* trigonal Ba$_{2}$NiFe$_{10}$Sn$_{2}$O$_{22}$ [P-3m1], T/K = 600: r²SCAN+U ω at 50% κ$_{ph}$ accumulation (100 nm grains) 62 cm^-1, ω at 90% κ$_{ph}$ accumulation (100 nm grains) 267 cm^-1
* CaIn2SnO6 [R3], at 600 K: r2SCAN ω at 50% κ$_{ph}$ accumulation (100 nm grains) 76 cm^-1, ω at 90% κ$_{ph}$ accumulation (100 nm grains) 184 cm^-1
* triclinic platinum gold fluoride PtAu$_{2}$F$_{8}$ [P-1], T/K = 300: r²SCAN+rVV10 ω at 50% κ$_{ph}$ accumulation (100 nm grains) 43 cm^-1, ω at 90% κ$_{ph}$ accumulation (100 nm grains) 151 cm^-1
* rhombohedral SnP$_{2}$Se$_{3}$S$_{3}$ [R3], T/K = 600: r²SCAN+rVV10 ω at 50% κ$_{ph}$ accumulation (100 nm grains) 38 cm^-1, ω at 90% κ$_{ph}$ accumulation (100 nm grains) 65 cm^-1
* CaNb2O6 [C2/m], at 600 K: r2SCAN ω at 50% κ$_{ph}$ accumulation (100 nm grains) 96 cm^-1, ω at 90% κ$_{ph}$ accumulation (100 nm grains) 556 cm^-1
* orthorhombic lanthanum copper oxide LaCuO$_{3}$ [Pbcm], T/K = 300: r2SCAN ω at 50% κ$_{ph}$ accumulation (100 nm grains) 78 cm^-1, ω at 90% κ$_{ph}$ accumulation (100 nm grains) 238 cm^-1
* rhombohedral Rb$_{2}$Hf$_{3}$OF$_{12}$ [R-3m], T/K = 300: r2SCAN ω at 50% κ$_{ph}$ accumulation (100 nm grains) 51 cm^-1, ω at 90% κ$_{ph}$ accumulation (100 nm grains) 167 cm^-1
* tetragonal cobalt chromium sulfide CoCrS$_{2}$ [P-4m2], T/K = 600: r²SCAN+rVV10 ω at 50% κ$_{ph}$ accumulation (100 nm grains) 68 cm^-1, ω at 90% κ$_{ph}$ accumulation (100 nm grains) 147 cm^-1
* orthorhombic Ba$_{2}$Mg$_{2}$B$_{2}$TeO$_{10}$ [Cmce], T/K = 600: r2SCAN ω at 50% κ$_{ph}$ accumulation (100 nm grains) 79 cm^-1, ω at 90% κ$_{ph}$ accumulation (100 nm grains) 327 cm^-1
* vacancy-ordered double perovskite Cs2TeCl6 [Fm-3m], at 300 K: r²SCAN+rVV10 ω at 50% κ$_{ph}$ accumulation (100 nm grains) 33 cm^-1, ω at 90% κ$_{ph}$ accumulation (100 nm grains) 234 cm^-1
* LaAgOSe [P4/nmm], at 300 K: r2SCAN ω at 50% κ$_{ph}$ accumulation (100 nm grains) 132 cm^-1, ω at 90% κ$_{ph}$ accumulation (100 nm grains) 378 cm^-1
* rhombohedral magnesium nickel oxide MgNiO$_{3}$ [R-3], T/K = 600: r²SCAN+U ω at 50% κ$_{ph}$ accumulation (100 nm grains) 144 cm^-1, ω at 90% κ$_{ph}$ accumulation (100 nm grains) 325 cm^-1
* gallogermanate bromide sodalite (Na$_{4}$Ga$_{3}$Ge$_{3}$O$_{12}$Br), T/K = 600: r2SCAN ω at 50% κ$_{ph}$ accumulation (100 nm grains) 40 cm^-1, ω at 90% κ$_{ph}$ accumulation (100 nm grains) 135 cm^-1
* FeGeF6 [P-1], at 300 K: r²SCAN+U ω at 50% κ$_{ph}$ accumulation (100 nm grains) 68 cm^-1, ω at 90% κ$_{ph}$ accumulation (100 nm grains) 310 cm^-1
* orthorhombic NaIO$_{2}$F$_{2}$ [Cmcm], T/K = 300: r2SCAN ω at 50% κ$_{ph}$ accumulation (100 nm grains) 52 cm^-1, ω at 90% κ$_{ph}$ accumulation (100 nm grains) 273 cm^-1
* tetragonal La$_{2}$SeSF$_{2}$ [P4mm], T/K = 300: r2SCAN ω at 50% κ$_{ph}$ accumulation (100 nm grains) 69 cm^-1, ω at 90% κ$_{ph}$ accumulation (100 nm grains) 163 cm^-1
* tetragonal silver zinc manganese selenide AgZn$_{2}$MnSe$_{4}$ [I-42m], T/K = 300: r2SCAN ω at 50% κ$_{ph}$ accumulation (100 nm grains) 40 cm^-1, ω at 90% κ$_{ph}$ accumulation (100 nm grains) 102 cm^-1
* monoclinic ZnMnSi$_{2}$O$_{6}$ [C2/c], T/K = 600: r²SCAN+U ω at 50% κ$_{ph}$ accumulation (100 nm grains) 87 cm^-1, ω at 90% κ$_{ph}$ accumulation (100 nm grains) 681 cm^-1
* tetragonal ZnBeGe$_{2}$N$_{4}$ [I-4], T/K = 600: r2SCAN ω at 50% κ$_{ph}$ accumulation (100 nm grains) 124 cm^-1, ω at 90% κ$_{ph}$ accumulation (100 nm grains) 221 cm^-1
* Al4CON2 [I-42m], at 600 K: r2SCAN ω at 50% κ$_{ph}$ accumulation (100 nm grains) 231 cm^-1, ω at 90% κ$_{ph}$ accumulation (100 nm grains) 369 cm^-1
* rhombohedral CsTe$_{2}$O$_{6}$ [R-3m], T/K = 300: r2SCAN ω at 50% κ$_{ph}$ accumulation (100 nm grains) 80 cm^-1, ω at 90% κ$_{ph}$ accumulation (100 nm grains) 326 cm^-1
* tetragonal Sr$_{2}$CuO$_{2}$F$_{2}$ [I4/mmm], T/K = 600: r2SCAN ω at 50% κ$_{ph}$ accumulation (100 nm grains) 98 cm^-1, ω at 90% κ$_{ph}$ accumulation (100 nm grains) 279 cm^-1
* monoclinic Ho$_{2}$NiB$_{4}$O$_{10}$ [P2$_{1}$/c], T/K = 300: r²SCAN+U ω at 50% κ$_{ph}$ accumulation (100 nm grains) 88 cm^-1, ω at 90% κ$_{ph}$ accumulation (100 nm grains) 438 cm^-1
* orthorhombic strontium tin arsenide Sr$_{5}$Sn$_{2}$As$_{6}$ [Pbam], T/K = 600: r²SCAN+rVV10 ω at 50% κ$_{ph}$ accumulation (100 nm grains) 46 cm^-1, ω at 90% κ$_{ph}$ accumulation (100 nm grains) 106 cm^-1
* trigonal Ba$_{2}$H$_{2}$Se [P-3m1], T/K = 300: r²SCAN+rVV10 ω at 50% κ$_{ph}$ accumulation (100 nm grains) 60 cm^-1, ω at 90% κ$_{ph}$ accumulation (100 nm grains) 96 cm^-1
* rhombohedral rubidium praseodymium sulfide RbPrS$_{2}$ [R-3m], T/K = 600: r²SCAN+rVV10 ω at 50% κ$_{ph}$ accumulation (100 nm grains) 58 cm^-1, ω at 90% κ$_{ph}$ accumulation (100 nm grains) 116 cm^-1
* rhombohedral rubidium samarium oxide RbSmO$_{2}$ [R-3m], T/K = 600: r2SCAN ω at 50% κ$_{ph}$ accumulation (100 nm grains) 89 cm^-1, ω at 90% κ$_{ph}$ accumulation (100 nm grains) 184 cm^-1
* AlSnO(BO3) [Pnma], at 600 K: r2SCAN ω at 50% κ$_{ph}$ accumulation (100 nm grains) 74 cm^-1, ω at 90% κ$_{ph}$ accumulation (100 nm grains) 402 cm^-1
* cubic silver tantalum selenide Ag$_{3}$TaSe$_{4}$ [P-43m], T/K = 300: r²SCAN+rVV10 ω at 50% κ$_{ph}$ accumulation (100 nm grains) 26 cm^-1, ω at 90% κ$_{ph}$ accumulation (100 nm grains) 51 cm^-1
* rhombohedral manganese hafnium fluoride MnHfF$_{6}$ [R-3], T/K = 300: r²SCAN+U ω at 50% κ$_{ph}$ accumulation (100 nm grains) 57 cm^-1, ω at 90% κ$_{ph}$ accumulation (100 nm grains) 215 cm^-1
* tetragonal niobium silicide Nb$_{5}$Si$_{3}$ [I4/mcm], T/K = 300: r2SCAN ω at 50% κ$_{ph}$ accumulation (100 nm grains) 112 cm^-1, ω at 90% κ$_{ph}$ accumulation (100 nm grains) 192 cm^-1
* TlHgO [C2/m], at 300 K: r²SCAN+rVV10 ω at 50% κ$_{ph}$ accumulation (100 nm grains) 39 cm^-1, ω at 90% κ$_{ph}$ accumulation (100 nm grains) 92 cm^-1